Simulation summary

Al3Ti (titanium trialuminide) (I4/mmm), free-standing (101) nanofilm (thickness 2.88 nm), D022, 33 layers thick, both faces Al-terminated, termination plane 0.87 Å over the next Al layer, T = 300 K, conduction along [1-1-1]; r2SCAN (remark: not checked against measurements); ballistic-limit G/W: 15.3 G₀/nm; conductance per unit cross-section in the ballistic limit: 0.413 ×10¹⁵ S/m²; (G_bal/A)/(G_bal/A)_bulk: 0.801; electrical conductivity normalized to the bulk value for the same constant relaxation time: 0.659
W2N (ditungsten nitride) (I41/amd), free-standing (001) nanofilm (thickness 0.39 nm), 6 atomic layers, W planes terminating both faces, slab boundary 0.14 Å above the next N layer, 300 K, current along the in-plane ⟨100⟩ axis of higher conductance; PBEsol + non-self-consistent spin-orbit coupling on rescaled r2SCAN geometries (remark: not checked against measurements); width-normalized ballistic conductance at ΔEF = -0.2 eV: 3.44 G₀/nm; width-normalized ballistic conductance at ΔEF = -0.1 eV: 3.39 G₀/nm; width-normalized ballistic conductance at ΔEF = +0.1 eV: 5.45 G₀/nm; width-normalized ballistic conductance at ΔEF = +0.2 eV: 5.81 G₀/nm
HfN (Fm-3m), free-standing 1.13 nm thick (100) film, 5 atomic layers, 300 K, current along [011]; PBEsol on rescaled r2SCAN geometries (remark: not checked against measurements); ballistic-limit G/W: 14.1 G₀/nm; conductance per unit cross-section in the ballistic limit: 0.971 ×10¹⁵ S/m²; (G_bal/A)/(G_bal/A)_bulk: 0.830; electrical conductivity normalized to the bulk value for the same constant relaxation time: 0.711
WC (tungsten carbide) (P-6m2), free-standing (10-10) nanofilm (thickness 3.03 nm), thickness: 24 atomic layers, surfaces: nonequivalent, top termination: C, temperature: 300 K, current direction: [1-210]; PBEsol on rescaled r2SCAN geometries (remark: not checked against measurements; functionals differ widely on its moments); width-normalized ballistic conductance at ΔEF = -0.2 eV: 21.9 G₀/nm; width-normalized ballistic conductance at ΔEF = -0.1 eV: 19.7 G₀/nm; width-normalized ballistic conductance at ΔEF = +0.1 eV: 16.1 G₀/nm; width-normalized ballistic conductance at ΔEF = +0.2 eV: 13.8 G₀/nm
TaP (tantalum phosphide) (I41md), free-standing (001) nanofilm (thickness 0.57 nm), 4 atomic layers thick, inequivalent surfaces, Ta-terminated top covered by an ordered chlorine overlayer at 9 atoms nm⁻², T = 300 K, current ∥ the more conductive in-plane ⟨100⟩ axis; PBEsol + non-self-consistent spin-orbit coupling on rescaled r2SCAN geometries (remark: not checked against measurements); ballistic-limit G/W: 5.58 G₀/nm; conductance per unit cross-section in the ballistic limit: 0.763 ×10¹⁵ S/m²; (G_bal/A)/(G_bal/A)_bulk: 21.3; electrical conductivity normalized to the bulk value for the same constant relaxation time: 18.5
Nb (Im-3m), free-standing 0.7 nm thick (110) film, 3 atomic layers, with 6.4 F atoms/nm² adsorbed in an ordered layer on the top face, 300 K, current along [001]; PBEsol on rescaled r2SCAN geometries (remark: not checked against measurements); ballistic-limit G/W: 12.2 G₀/nm; conductance per unit cross-section in the ballistic limit: 1.36 ×10¹⁵ S/m²; (G_bal/A)/(G_bal/A)_bulk: 0.688; electrical conductivity normalized to the bulk value for the same constant relaxation time: 0.600; ballistic conductance normalised by that of the bare film for the same transport direction: 0.745
MoP (P-6m2), free-standing 1.11 nm thick (0001) film, 7 atomic layers, both faces Mo-terminated, with 5.5 Cl atoms/nm² adsorbed in an ordered layer on the top face, 300 K, current along [1-100]; r2SCAN (remark: not checked against measurements; the adsorbed atoms are so close that they probably repel and overlap); width-normalized ballistic conductance at ΔEF = -0.2 eV: 9.58 G₀/nm; width-normalized ballistic conductance at ΔEF = -0.1 eV: 9.51 G₀/nm; width-normalized ballistic conductance at ΔEF = +0.1 eV: 7.53 G₀/nm; width-normalized ballistic conductance at ΔEF = +0.2 eV: 7.84 G₀/nm
Ni2Si (dinickel silicide) (Pnma), free-standing (010) nanofilm (thickness 0.92 nm), 5-layer slab at 300 K, current in the [001] direction; RPBE on rescaled r2SCAN geometries (remark: not checked against measurements); ballistic-limit G/W: 7.05 G₀/nm; conductance per unit cross-section in the ballistic limit: 0.580 ×10¹⁵ S/m²; (G_bal/A)/(G_bal/A)_bulk: 0.984; electrical conductivity normalized to the bulk value for the same constant relaxation time: 0.688
Pd2Si (P-62m), free-standing 1.25 nm thick (0001) film, 7 atomic layers, both faces Pd/Si-terminated and cut 1.75 Å above the next Pd/Si layer, 300 K, current along [1-100]; r2SCAN (remark: not checked against measurements); width-normalized ballistic conductance at ΔEF = -0.2 eV: 4.76 G₀/nm; width-normalized ballistic conductance at ΔEF = -0.1 eV: 4.23 G₀/nm; width-normalized ballistic conductance at ΔEF = +0.1 eV: 4.39 G₀/nm; width-normalized ballistic conductance at ΔEF = +0.2 eV: 5.12 G₀/nm
TaN (tantalum nitride) (Fm-3m), free-standing (111) nanofilm (thickness 1.91 nm), 15 atomic layers thick, Ta-terminated top and bottom, current in the [10-1] direction at 300 K; r2SCAN (remark: not checked against measurements); width-normalized ballistic conductance at ΔEF = -0.2 eV: 21.1 G₀/nm; width-normalized ballistic conductance at ΔEF = -0.1 eV: 22.3 G₀/nm; width-normalized ballistic conductance at ΔEF = +0.1 eV: 24.3 G₀/nm; width-normalized ballistic conductance at ΔEF = +0.2 eV: 24.7 G₀/nm
CoSi (P213), free-standing 1.75 nm thick (100) film, 32 atomic layers, both faces Co/Si-terminated and cut 0.87 Å above the next Co/Si layer, with 5.2 O atoms/nm² adsorbed in an ordered layer on the top face, 300 K, current along the less conductive in-plane <100> axis; PBEsol on rescaled r2SCAN geometries (remark: not checked against measurements); width-normalized ballistic conductance at ΔEF = -0.2 eV: 4.93 G₀/nm; width-normalized ballistic conductance at ΔEF = -0.1 eV: 3.93 G₀/nm; width-normalized ballistic conductance at ΔEF = +0.1 eV: 4.40 G₀/nm; width-normalized ballistic conductance at ΔEF = +0.2 eV: 3.55 G₀/nm
NiSi (nickel monosilicide) (Pnma), free-standing (100) nanofilm (thickness 1.28 nm), 20-atomic-layer slab, both surfaces Si-terminated, unrelaxed spacing of 0.87 Å to the subsurface Ni layer, ordered N adlayer (5.4 atoms/nm²) on the top surface, T = 300 K, transport along [010]; r2SCAN (remark: not checked against measurements; partly reconstructed from the ideal cut; magnetic here, unlike the bulk, perhaps spuriously; functionals differ widely on its moments); width-normalized ballistic conductance at ΔEF = -0.2 eV: 8.82 G₀/nm; width-normalized ballistic conductance at ΔEF = -0.1 eV: 9.36 G₀/nm; width-normalized ballistic conductance at ΔEF = +0.1 eV: 8.77 G₀/nm; width-normalized ballistic conductance at ΔEF = +0.2 eV: 8.68 G₀/nm
intermetallic ScAl (Pm-3m), free-standing (100) nanofilm (thickness 2.87 nm), 17 atomic layers thick, Al-terminated top and bottom, current in the [011] direction at 300 K; PBEsol on rescaled r2SCAN geometries (remark: not checked against measurements); width-normalized ballistic conductance at ΔEF = -0.2 eV: 15.8 G₀/nm; width-normalized ballistic conductance at ΔEF = -0.1 eV: 15.2 G₀/nm; width-normalized ballistic conductance at ΔEF = +0.1 eV: 13.7 G₀/nm; width-normalized ballistic conductance at ΔEF = +0.2 eV: 13.6 G₀/nm
intermetallic Ru2Al3 (I4/mmm), free-standing (110) nanofilm (thickness 0.87 nm), 4-layer slab at 300 K, current in the [1-1-1] direction; RPBE on rescaled r2SCAN geometries (remark: not checked against measurements); ballistic-limit G/W: 4.97 G₀/nm; conductance per unit cross-section in the ballistic limit: 0.437 ×10¹⁵ S/m²; (G_bal/A)/(G_bal/A)_bulk: 1.36; electrical conductivity normalized to the bulk value for the same constant relaxation time: 1.09
Os (osmium) (P63/mmc), free-standing (0001) nanofilm (thickness 1.08 nm), thickness: 5 atomic layers, top-side adsorbate: ordered O at 7.7 atoms/nm², temperature: 300 K, transport direction: [1-100]; r2SCAN (remark: not checked against measurements); width-normalized ballistic conductance at ΔEF = -0.2 eV: 16.4 G₀/nm; width-normalized ballistic conductance at ΔEF = -0.1 eV: 16.8 G₀/nm; width-normalized ballistic conductance at ΔEF = +0.1 eV: 16.7 G₀/nm; width-normalized ballistic conductance at ΔEF = +0.2 eV: 17.1 G₀/nm
ZrSi2 (zirconium disilicide) (Cmcm), free-standing (110) nanofilm (thickness 0.48 nm), 8-layer slab, Si-terminated on both sides, outermost Si–Si interlayer spacing 0.37 Å before relaxation, transport along [001] at 300 K; RPBE on rescaled r2SCAN geometries (remark: not checked against measurements; partly reconstructed from the ideal cut); ballistic-limit G/W: 3.03 G₀/nm; conductance per unit cross-section in the ballistic limit: 0.489 ×10¹⁵ S/m²; (G_bal/A)/(G_bal/A)_bulk: 1.28; electrical conductivity normalized to the bulk value for the same constant relaxation time: 1.09